| Formula | Symmetry | System | Functional | Remark | Result |
|---|---|---|---|---|---|
| InGaZnO4 (space group R3m) doped with 3.1×10²¹ cm⁻³ Zr on 25% of the Ga sites | - | layered Ga/Zn ordering, periodically repeated neutral impurities, r2SCAN lattice of the pure host crystal, spin-orbit coupling not included | LAK on r2SCAN geometries | not checked against measurements | Fermi level above the conduction band edge (undoped host with as many electrons in rigid bands) 1.952 eV; density of states at the Fermi level (undoped host with as many electrons in rigid bands) 3.4e+21 per eV per cm³ |
| MoO2F adsorbed on Mo(110) | - | - | rev-vdW-DF2 | - | zero-point energy change on adsorption 0.01 eV; net Bader charge on the adsorbate -1.78 e; work function change on adsorption (one adsorbate per 1.12 nm²) 0.53 eV; highest harmonic wavenumber of the adsorbate 605 cm-1 |
| Sr single atom + V_S(top) + V_S(bottom), same column, in free-standing 1H-TaS2 monolayer | - | - | rev-vdW-DF2 | not checked against measurements | barrier to pass through the sheet from where it lands 3.80 eV |
| the reaction NiCp2(g) + SiH3CH3(g) → NiSi(s) + 2 CpH(g) + 1/2 C2H4(g) + H2(g) | - | - | ωB97M(2) with measured sublimation enthalpies and rev-vdW-DF2's formation energy of the solid | the same calculation in ωB97M-V missed its lab check | reaction enthalpy at 298 K -0.12 eV |
| indium gallium oxide (amorphous, 3 In per 1 Ga) | - | O atom (bonded to 3 In and 1 Ga; 2.87 Å from the defect) at interstitial H (charge -1; as H on metal; nearest metals Ga at 1.7 Å, In at 1.7 Å, Ga at 2.6 Å, In at 2.9 Å and In at 3.4 Å) | r2SCAN | not checked against measurements; a learned potential made the glass; usually not the lowest form at this charge; includes a lasting rearrangement of the glass; without the cell's charged background, about 0.2 eV higher per unit of positive charge; with the core hole its sign may differ | initial-state O 1s binding-energy shift (relative to its element's mean in the defect-free film) 0.04 eV; initial-state O 1s binding-energy shift (relative to the same atom without the defect) 0.06 eV |
| isolated ZnO(11-20) slab of 10 cation planes built from the P6_3mc wurtzite phase | - | after adsorption of 1 H2O per 29 Å² on each of the two surfaces | r2SCAN on r2SCAN+rVV10 geometries | not checked against measurements | energy relative to the bulk wurtzite (P63mc) phase and free H2O at 0 K 82.4 meV per cation |
| oxygen vacancy (V_O) in amorphous gallium zinc oxide with Ga:Zn = 2:1 | - | structure 6, 168 atoms per cell, E_F = E_C, μ = ½E(O2) | HSE06 (relaxed in HSE06) | a learned potential made the glass; not checked against measurements | lowest formation energy plus long-range migration barrier (charge +2) 5.17 eV |
| amorphous InGaZnO_x (In/Ga/Zn molar ratio 5/1/6) | - | Zn atom (bonded to 4 O; 3.80 Å from the defect) at interstitial H (charge -1; as H on metal; nearest metals Zn at 1.7 Å, Zn at 1.8 Å, In at 2.6 Å, In at 2.9 Å and Ga at 3.0 Å) | r2SCAN | such values missed their lab check; a learned potential made the glass; usually not the lowest form at this charge | quadrupole coupling C_Q of ⁶⁷Zn 18.2 MHz; field-gradient asymmetry η 0.49 |
| gas-phase reaction Al(NEt2)3 + H2S → Al(NEt2)2(SH) + HNEt2 | - | - | r2SCAN-D4//PBE0-D3(BJ) | not checked against measurements | reaction enthalpy at 298 K -32.4 kJ/mol |
| wurtzite AlN | P63mc, no. 186 | O-vacancy pair (O_{N}–V_{N}), lowest-energy structure taken separately for each charge | DD-r2SCAN | the pair may not be bound; not checked against measurements | lowest principal value of the elastic dipole (positive if it expands the crystal) (charge +2, Fermi level at the valence band top) -8.0 eV; middle principal value of the elastic dipole (positive if it expands the crystal) (charge +2, Fermi level at the valence band top) -6.6 eV; highest principal value of the elastic dipole (positive if it expands the crystal) (charge +2, Fermi level at the valence band top) 9.2 eV |
| gaseous MoCl4(OtBu)⁺ | - | singlet, rearranged, cation of: (tert-butoxo)tetrachloromolybdenum | ωB97X-D3(BJ) | - | zero-point energy 3.610 eV |
| bare Cu(111) | - | N atom (bonded to 2 H and N, and to Cu of the surface) of intact adsorbed MeNHNH2, coverage 1.14 per nm² | r2SCAN ΔSCF on r2SCAN+rVV10 geometries | its lab check passed, but had no case like this | core-level N 1s binding energy (from the Fermi level, calibrated to one measured line) 400.89 eV |
| O vacancy with added F near the amorphous Al2O3/amorphous In3GaZn2O8 interface | - | 2.2 Å from interface 1 on the amorphous Al2O3 side | r2SCAN | one site in one model; a nearby site is lower; a lower state of another sort isn't counted; a lower structure may be missing; not checked against measurements | binding energy (positive if bound) relative to a free F atom (Fermi level at the VBM of amorphous In3GaZn2O8) 4.55 eV; binding energy (positive if bound) relative to a free F atom (Fermi level at mid-gap of amorphous In3GaZn2O8) 5.14 eV; binding energy (positive if bound) relative to a free F atom (Fermi level at the CBM of amorphous In3GaZn2O8) 5.73 eV |
| the gas-phase insertion TiCl4 + SiH2 → Ti(SiH2Cl)Cl3 | - | - | ωB97X-D3(BJ) | - | Hirshfeld charge on the Ti in the product 0.35 e; Hirshfeld charge on the Si in the product 0.21 e |
| monoclinic HfO2(001)/amorphous SiO2 stack | - | O atom (bonded to 3 Hf at 2.03 to 2.24 Å; 2.2 Å from the defect's centre; 2.9 Å into the monoclinic HfO2 from the interface) at an O vacancy (charge +2; 1.8 Å into the monoclinic HfO2 from the interface) in a stack | PBEsol ΔSCF on HSE06 geometries | atoms' shifts narrowly missed their lab check; one small model of the interface; atoms move off their sites | core-level O 1s binding-energy shift (relative to the mean line inside the monoclinic HfO2 without the defect) 0.51 eV; initial-state part of the O 1s shift (relative to the mean line inside the monoclinic HfO2 without the defect) 0.59 eV; final-state (screening) part of the O 1s shift (relative to the mean line inside the monoclinic HfO2 without the defect) -0.08 eV |
| interstitially incorporated Ru in amorphous HfAl2O5 | - | q = +2, cell-to-cell mean | r2SCAN | not checked against measurements; a learned potential made the glass; an electronic state is unsure | barrier to migrate 10 Å from its lowest site 3.46 eV |
| bare (0001) surface of α-Al2O3 | - | surface Al atom (bonded to 3 O, and to C of the adsorbate; 0.4 Å above the adsorbate-free surface's top heavy atom) beside intact adsorbed GaEt3, surface coverage 0.73 nm⁻² | PBEsol ΔSCF on r2SCAN+rVV10 geometries | its lab check passed, but had no case like this; at best metastable, as a reacted form is lower | core-level Al 2p3/2 binding-energy shift (relative to the substrate's own line) -0.23 eV |
| hexagonal Al3Zr4 | P6/mmm, no. 191 | Fuchs–Sondheimer p = 0, no grain-boundary scattering, averaged over orientations | r2SCAN + a Boltzmann size-effect model | not checked against measurements; its bulk resistivity comes from a calculation that missed its lab check | thin-film resistivity at 295 K (5 nm thick) 44.6 μΩ cm; thin-film resistivity at 295 K (10 nm thick) 34.6 μΩ cm; thin-film resistivity at 295 K (20 nm thick) 29.4 μΩ cm; thin-film resistivity at 295 K (50 nm thick) 26.5 μΩ cm |
| amorphous In-Ga-Zn oxide (In:Ga:Zn = 1:2:1) | - | Zn atom (bonded to 4 O; 3.28 Å from the defect) at an O vacancy holding one H (charge -1; as H on metal; the missing O was bonded to 2 In and 1 Ga; nearest metals Ga at 1.6 Å, In at 1.9 Å, In at 2.3 Å, In at 3.2 Å and Zn at 3.3 Å) | HSE06 on r2SCAN geometries | such values missed their lab check; a learned potential made the glass; metals trap two of the electrons, and in HSE06 such forms are almost never as stable as charge +1 | quadrupole coupling C_Q of ⁶⁷Zn -23.4 MHz |
| interstitial N2 in amorphous InGaZnO_x (In:Ga:Zn = 1:1:2) | - | relative to gas-phase N2 with the Fermi level at the bottom of the conduction band, in the configuration beside a void that for defect charge 0 is molecular N2, one nitrogen atom bonded to no metal and the other to indium at 2.57 Å | r2SCAN | a learned potential made the glass; not checked against measurements; without dispersion; one site in one model | formation energy (charge 0) 0.84 eV |
| hydroxylated monoclinic ZrO2(-111), with 4.5 bridging OH per nm² | - | reaction O-H* + Ru(EtCp)2 → O-Ru(EtCp)* + EtCpH (Ru(EtCp)2 = bis(ethylcyclopentadienyl)ruthenium) at a full inhibitor layer of butanethiol (bound by BuSH + OH* → C4H9S* + H2O; 3.0 per nm²), less one molecule per cell,, 1.33 nm² cell | r2SCAN+rVV10 | not checked against measurements; from a constrained structure, not a true saddle | transition-state energy (relative to the separated reactants) 1.54 eV; activation barrier (from the adsorbed state) 2.61 eV; shift of the transition-state energy by the inhibitor (inhibited less uninhibited surface, each at its best site) 0.76 eV |
| low quartz (SiO2) | - | O vacancy, M_tot = 0 μ_B at q = +2, M_tot = 1 μ_B at q = +1 | HISS | one charge is never the lowest (negative U); such values missed their lab check | vertical emission energy if radiative (electron capture at charge +2) 1.89 eV; vertical photoionization energy (electron release from charge +1) 7.37 eV; vertical emission energy if radiative (hole capture at charge +1) 1.60 eV; vertical photoionization energy (hole release from charge +2) 7.09 eV |
| gaseous CH2FCF3 | - | name: 1,1,1,2-tetrafluoroethane | CCSD(T)//ωB97X-D3(BJ) | - | vertical ionization energy 13.70 eV; adiabatic ionization energy 12.17 eV |
| baddeleyite-type HfO2 | - | La-vacancy pair (La_{Hf}–V_{O}), charge +2, spin 1/2, on the O site with 3 Hf at a mean 2.08 Å, about C1 symmetry, nucleus: Hf with 6 O at 1.98 to 2.13 Å, 2.13 Å from the atom with the most spin | DD-PBE0 on HSE06 geometries | - | net spin on the atom (in its Voronoi cell) -0.022 electrons |